Simulation summary

Crystal  System  Theory  Remark  ¹⁷O NMR quadrupolar coupling parameter C_Q [MHz]  η_Q
amorphous InGaZnO4 (cooled at 3 K/ps)  O atom (bonded to 2 In and 2 Zn at 2.00 to 2.24 Å), defect-free, quenched sample 4  DFT (r2SCAN)  such values missed their lab check; a learned potential made the glass  -1.97  0.81